DFT results

Ag5Co2F12 (#12); r2SCAN+U; volume 14.2 Å³ per atom
InCrMo2O8 (P-3m1); HSE06 hybrid DFT; electronic permittivity 3.80; refractive index 1.95; birefringence 0.131; reflectance below the gap 0.104; electronic polarisability 23.1 Å³ per formula unit
Ni3PtSi4 (#11); r2SCAN meta-GGA; plasma energy 4.6 eV; root mean square Fermi speed 0.62 ×10⁶ m/s; coupling weighted logarithmic mean phonon energy 20 meV; coupling weighted root mean square phonon energy 26 meV; lambda times mean square phonon energy 200 meV²; phonon energy below which half of lambda lies 19 meV
K6Si2O7 (#14); r2SCAN meta-GGA; mean phonon frequency (K) 137 cm-1; mean phonon frequency (Si) 576 cm-1; mean phonon frequency (O) 422 cm-1
lithium hexafluorophosphate (#148); r2SCAN meta-GGA; nearest neighbours (P–F) 1.61 Å; nearest neighbours (Li–F) 2.02 Å
A-type Y2O3 (P-3m1), electrons; PBEsol on HSE06 bands; density of states mass of all valleys at 300 K 1.3 m_e; effective density of states at 300 K 3.6 ×10¹⁹ per cm³; modelled Seebeck coefficient at 1e18 per cm3 at 300 K -470 μV/K; modelled highest power factor at 300 K 4.8 μW/(cm K²); electronic permittivity 3.90; static permittivity 20.7
triplite-type Co2(PO4)F (#15); HSE06 hybrid DFT; electronic permittivity 2.98; refractive index 1.73; birefringence 0.020; reflectance below the gap 0.071; electronic polarisability 8.47 Å³ per formula unit
SrGd2O4 (#227); r2SCAN meta-GGA; energy above hull 26 meV/atom; cohesive energy 6.51 eV/atom; density 6.36 g/cm³
Sr8P5F (#82); HSE06 hybrid DFT; electronic permittivity 6.46; refractive index 2.54; birefringence 0.064; reflectance below the gap 0.189; electronic polarisability 59.2 Å³ per formula unit
BaB4Se7 (#31), temperature: 300 K; r2SCAN meta-GGA; frequency below which heat is carried (50%) 44 cm-1; frequency below which heat is carried (90%) 183 cm-1
Ba8ZrTi7O24 (I4mm), electrons; r2SCAN + SOC; Seebeck coefficient at 300 K (doping 1e+18 per cm³) -528 μV/K; Seebeck coefficient at 300 K (doping 1e+19 per cm³) -330 μV/K; Seebeck coefficient at 300 K (doping 1e+20 per cm³) -135 μV/K; Seebeck coefficient at 300 K (doping 1e+21 per cm³) -26 μV/K
WGe2 (I4/mmm); r2SCAN meta-GGA; plasma energy 2.8 eV; root mean square Fermi speed 0.52 ×10⁶ m/s; states of both spins at Fermi level 0.17 per eV per atom; electron phonon coupling lambda 0.20; transport electron phonon coupling 0.20; phonon energy below which half of the transport coupling lies 18 meV